We ran HSE06 on a (010) slab of Sr2Pt2InSn3 (Cm) (4.4 Å film) (remark: doubtful: it includes the strain energy of another functional's geometry) and found that its γ_surf is 0.87 J m-2.

We ran PBEsol+U on a (001) slab of NaCuF3 (sodium copper trifluoride) (Pnma) (10.7 Å film) (remark: doubtful: the run may have ended in a false, metastable or unconverged electronic or spin state) and found that its work function Φ is 5.96 eV.

When Zr8C2SO (C2/m) is calculated with MS-B86bl, the DOS within ~0.4 eV of E_F is 0.728 states/eV per atom.

When GaAlAsSb (Cm) is calculated with r²SCAN, the cell volume per atom is 21.0 Å³/atom.

When a Cd substitutional on Al (next to 6 Al and 8 Ni) in PtNi2CuAl4 (P4mm) (1 in 16) is calculated with HSE06 (remark: doubtful: it includes the strain energy of another functional's geometry), the ΔE_sub is 1.51 eV.

We ran LDA (VWN) on Ti4Ni7Ge6 (Im-3m) and found that its DOS within ~0.4 eV of E_F is 0.893 states/eV per atom.

When Cu substituting for Mn in KMnF3 (I4/mcm) (1 in 8) is calculated with SCAN+rVV10, the net spin magnetisation per cell is 4 μ_B and the max. atomic spin moment m_s is 4.562 μ_B.

When a neutral Nb vacancy in Cs2NbCl4I2 (I4/mmm) (36-atom cell, from the pure elements) is calculated with PET-MAD-S 1.6 (machine-learned potential), the ΔE_f is 5.35 eV.